Computed values

We ran PBEsol on S replacing C in vanadium niobium carbide (VNbC₂) (P6̄m2, #187) (1 in 18) and found that its density of states within about 0.4 eV of the Fermi level is 0.739 states/eV per atom.
In the lab, MnSi (P213) shows an ordered moment of 0.4 μB (B20, for Mn, approximate, helical ordered state). When B20 manganese monosilicide is calculated with LDA, the density of states within about 0.2 eV of the Fermi level is 0.681 states/eV per atom, the spin polarisation near the Fermi level is -40.51 % and the largest spin moment on one atom is 1.099 μB.
When a (112̄0)-oriented Al₃BAs₄ surface (R3m, #160) (9.6 Å film) is calculated with LDA, the mean distance to the nearest neighbour is 2.277 Å, the distance between the film's outermost nuclei is 8.522 Å and the shortest distance between two atoms is 2.019 Å.
When gold gallium antimonide (Au₃Ga₃Sb₂) (Pmm2, #25) is calculated with PBE, the volume is 23.6 Å³/atom.
When a neutral native Ti interstitial in titanium diantimonide (I4/mcm, #140) (24-atom cell, Ti-rich) is calculated with LDA (remark: doubtful: it includes the strain energy of another functional's geometry), the formation energy is 2.16 eV.
When C replacing N (site 2 of 8) in Sn₃GeSi₂N₈ (Pm, #6) (12.5% C) is calculated with PBE+D3(BJ) (remark: doubtful), the net spin moment of the cell is 0.111 μB and the largest spin moment on one atom is 0.048 μB.
We ran r2SCAN on a (0001)-oriented ordered W₀.₂₅Mo₀.₇₅ surface (R3̄m, #166) (5.5 Å film) and found that its work function is 4.07 eV.
When a (010)-oriented Pt₆STe₅ surface (Cm, #8) (11.7 Å film) is calculated with PBE (remark: doubtful: it includes the strain energy of another functional's geometry), the surface energy is 0.88 J/m2.
When ordered Hg₀.₂Zn₀.₈S (R3m, #160) is calculated with PBEsol, the lattice constant a is 3.843 Å, the lattice constant c is 47.62 Å, the density is 5.091 g/cm³, the mean distance to the nearest neighbour is 2.333 Å and the shortest distance between two atoms is 2.301 Å.
When the (010) face of aluminum indium gallium arsenide (AlInGa₄As₆) (Cm, #8) (18.2 Å film) is calculated with LDA (remark: doubtful: it includes the strain energy of another functional's geometry), the surface energy is 0.78 J/m2.
We ran SevenNet-0 (machine-learned potential) on Sb substituting for Cd (site 3 of 4) in Cd6SSe5 (R3) (1 in 12) and found that its substitution energy is 1.30 eV.
We ran PBEsol on a (010)-oriented MnP-type platinum monogermanide surface (Pnma, #62) (5.6 Å film) and found that its density of states within about 0.4 eV of the Fermi level is 0.473 states/eV per atom.
We ran MACE-MPA-0 (machine-learned potential) on YNi2Ge2 (I4/mmm) and found that its formation energy is -0.70 eV/atom.
We ran LDA on a (010)-oriented ordered Ga₀.₈Al₀.₂As surface (Cm, #8) (8.0 Å film) and found that its surface energy is 0.81 J/m2.
We ran PET-OMat-S (machine-learned potential) on a neutral Sb-on-Al antisite (next to 4 Sb) in Ga₃Al₂As₂Sb₃ (Cm, #8) (30-atom cell, from the pure elements) and found that its formation energy is 1.68 eV.
We ran PBE on a (112̄0)-oriented ordered Hf₀.₅Zr₀.₅ surface (P6̄m2, #187) (6.3 Å film) (remark: doubtful) and found that its density of states within about 0.2 eV of the Fermi level is 1.050 states/eV per atom.